crystal, symmetry, system, theory, remark, result
monoclinic HfO2, -, "C-H pair (C_O–H_i), +1 charge state, on the oxygen site with 3 hafnium neighbors between 2.04 and 2.14 Å", DFT-r2SCAN, -, "Bader charge of O (one atom 2.9 Å from the defect's centre, the lower in value of 2 sorts there) -1.36 e; Bader charge of O (one atom 2.9 Å from the defect's centre, the higher in value of 2 sorts there) -1.29 e; Bader charge of Hf (one atom 3.0 Å from the defect's centre) 2.62 e; Bader charge of Hf (one atom 3.1 Å from the defect's centre) 2.65 e; Bader charge of O (one atom 3.1 Å from the defect's centre) -1.33 e; Bader charge of Hf (one atom 3.2 Å from the defect's centre) 2.65 e"
"SiO2(101) (α-cristobalite, single SiOH: 4.9 nm⁻²)", -, "surface O atom (bonded to Si, and to Al of the adsorbate; 0.3 Å below the adsorbate-free surface's top heavy atom) beside the adsorbed product of the step O-H* + AlMe2Cl → O-AlMeCl* + CH4, areal coverage of 0.61 per square nanometer", r2SCAN on r2SCAN+rVV10 geometries, the product may have lower forms, "Bader charge of O (ground state) -1.63 e; Bader charge of O (with the core hole, counting its charge) -0.89 e"
hydroxyl-terminated α-Al2O3(0001) at a bridging OH coverage of 15.3 nm⁻², -, "surface O atom (bonded to 2 H and 2 Al; donating 3 H bonds to O; level with the adsorbate-free surface's top heavy atom) beside reacted hexafluoroacetylacetone (enol) (split into C5HF6O2 (with no bond to the surface) and H (on O)), areal coverage of 0.73 per square nanometer", r2SCAN on r2SCAN+rVV10 geometries, other products may be lower, "Bader charge of O (ground state) -1.48 e; Bader charge of O (with the core hole, counting its charge) -0.98 e"
β-Ga2O3, No. 12, "C-Ga pair (C_O–Ga_i), charge +3, Ga position with CN 4 and d(Ga–O) = 1.84–1.87 Å, plus O position with CN 3 and d(O–Ga) = 1.84–1.94 Å", DFT-r2SCAN, -, Bader charge of O (one atom 2.7 Å from the defect's centre) -1.16 e; Bader charge of O (one atom 3.0 Å from the defect's centre) -1.30 e; Bader charge of O (one atom 3.2 Å from the defect's centre) -1.30 e; Bader charge of Ga (one atom 3.2 Å from the defect's centre) 1.82 e; Bader charge of O (mean over 2 atoms 3.5 Å from the defect's centre) -1.30 e; Bader charge of Ga (one atom 3.7 Å from the defect's centre) 1.99 e
baddeleyite (ZrO2), -, "C-Si pair (C_O–Si_Zr), -2 charge state, on the oxygen site with 4 zirconium neighbors between 2.15 and 2.27 Å", DFT-r2SCAN, -, "Bader charge of O (one atom 2.8 Å from the defect's centre) -1.29 e; Bader charge of Zr (one atom 2.8 Å from the defect's centre) 2.56 e; Bader charge of O (one atom 3.2 Å from the defect's centre, the lower in value of 2 sorts there) -1.36 e; Bader charge of O (one atom 3.2 Å from the defect's centre, the higher in value of 2 sorts there) -1.30 e; Bader charge of O (one atom 3.4 Å from the defect's centre) -1.37 e; Bader charge of Zr (one atom 3.5 Å from the defect's centre) 2.62 e"